- Al(CH3)I2 adsorbate on the aluminum-terminated (001) face of θ-CuAl2: detailed balance with unit sticking on rev-vdW-DF2 (remark: this method missed its lab check on binding energies) log₁₀ of the desorption rate coefficient in s⁻¹ at 200 °C -2.5, log₁₀ of the desorption rate coefficient in s⁻¹ at 300 °C 0.9, log₁₀ of the desorption rate coefficient in s⁻¹ at 400 °C 3.3
- Al(CH3CH(CH2)CH3)2(N(CH3)2) adsorbed on Al-terminated Al3Ta(110): detailed balance with unit sticking on rev-vdW-DF2 (remark: this method missed its lab check on binding energies) log₁₀ of the desorption rate coefficient in s⁻¹ at 200 °C -1.8, log₁₀ of the desorption rate coefficient in s⁻¹ at 300 °C 2.0, log₁₀ of the desorption rate coefficient in s⁻¹ at 400 °C 4.6
- adsorbed RhCl(CO)2 on Rh(111): detailed balance with unit sticking on optB88-vdW//rev-vdW-DF2 (remark: the same calculation in rev-vdW-DF2 missed its lab check on binding energies) log₁₀ of the desorption rate coefficient in s⁻¹ at 200 °C -18.9, log₁₀ of the desorption rate coefficient in s⁻¹ at 300 °C -12.4, log₁₀ of the desorption rate coefficient in s⁻¹ at 400 °C -8.0
- Al(C2H5)3* on γ-TiAl(110) with Al termination: detailed balance with unit sticking on r2SCAN+rVV10//rev-vdW-DF2 (remark: the same calculation in rev-vdW-DF2 missed its lab check on binding energies; some starts fell apart, so it may be short-lived; the slab's lower magnetic state isn't used) log₁₀ of the desorption rate coefficient in s⁻¹ at 200 °C 5.3, log₁₀ of the desorption rate coefficient in s⁻¹ at 300 °C 7.6, log₁₀ of the desorption rate coefficient in s⁻¹ at 400 °C 9.2
- AlBr3 adsorbed on Mo(111): detailed balance with unit sticking on r2SCAN+rVV10//rev-vdW-DF2 (remark: the same calculation in rev-vdW-DF2 missed its lab check on binding energies; some starts fell apart, so it may be short-lived) log₁₀ of the desorption rate coefficient in s⁻¹ at 200 °C -31.6, log₁₀ of the desorption rate coefficient in s⁻¹ at 300 °C -23.2, log₁₀ of the desorption rate coefficient in s⁻¹ at 400 °C -17.3
- AlCpCl2 adsorbed on Al/Ni-terminated NiAl(110): detailed balance with unit sticking on rev-vdW-DF2 (remark: this method missed its lab check on binding energies) log₁₀ of the desorption rate coefficient in s⁻¹ at 200 °C 0.0, log₁₀ of the desorption rate coefficient in s⁻¹ at 300 °C 2.9, log₁₀ of the desorption rate coefficient in s⁻¹ at 400 °C 5.0
- Al(CH2CHCH2)Cl2 adsorbed on IrAl(110) exposing both Al and Ir atoms: detailed balance with unit sticking on rev-vdW-DF2 (remark: this method missed its lab check on binding energies) log₁₀ of the desorption rate coefficient in s⁻¹ at 200 °C -10.7, log₁₀ of the desorption rate coefficient in s⁻¹ at 300 °C -5.4, log₁₀ of the desorption rate coefficient in s⁻¹ at 400 °C -1.8
- Hacac/Ir(111), Hacac: acetylacetone (enol): detailed balance with unit sticking on optB88-vdW//rev-vdW-DF2 (remark: the same calculation in rev-vdW-DF2 missed its lab check on binding energies) log₁₀ of the desorption rate coefficient in s⁻¹ at 200 °C 4.1, log₁₀ of the desorption rate coefficient in s⁻¹ at 300 °C 6.7, log₁₀ of the desorption rate coefficient in s⁻¹ at 400 °C 8.5
- single adsorbed Cl atom on Si-terminated IrSi(011), cell axes ordered b < a < c: detailed balance with unit sticking on RPBE//rev-vdW-DF2 (remark: the same calculation in rev-vdW-DF2 missed its lab check on binding energies) log₁₀ of the desorption rate coefficient in s⁻¹ at 200 °C -20.5, log₁₀ of the desorption rate coefficient in s⁻¹ at 300 °C -14.5, log₁₀ of the desorption rate coefficient in s⁻¹ at 400 °C -10.2
- AlH(CH3)F adsorbed on RhAl(110) exposing both Al and Rh atoms: detailed balance with unit sticking on optB88-vdW//rev-vdW-DF2 (remark: the same calculation in rev-vdW-DF2 missed its lab check on binding energies) log₁₀ of the desorption rate coefficient in s⁻¹ at 200 °C -10.1, log₁₀ of the desorption rate coefficient in s⁻¹ at 300 °C -5.3, log₁₀ of the desorption rate coefficient in s⁻¹ at 400 °C -2.0
- SiH3Cl–NiSi(010) adsorption system (nickel/silicon surface termination, Miller indices in the b < a < c setting): detailed balance with unit sticking on optB88-vdW//rev-vdW-DF2 (remark: the same calculation in rev-vdW-DF2 missed its lab check on binding energies; some starts fell apart, so it may be short-lived) log₁₀ of the desorption rate coefficient in s⁻¹ at 200 °C 7.9, log₁₀ of the desorption rate coefficient in s⁻¹ at 300 °C 9.4, log₁₀ of the desorption rate coefficient in s⁻¹ at 400 °C 10.4
- MoO2I2 adsorbed on the Si-terminated Mo5Si3(110) surface: detailed balance with unit sticking on rev-vdW-DF2 (remark: this method missed its lab check on binding energies) log₁₀ of the desorption rate coefficient in s⁻¹ at 200 °C -17.3, log₁₀ of the desorption rate coefficient in s⁻¹ at 300 °C -11.0, log₁₀ of the desorption rate coefficient in s⁻¹ at 400 °C -6.7